Crystal	Symmetry	Functional	Calculated band gap [eV]
YIn3S6	P21/m	HSE06 hybrid DFT	2.06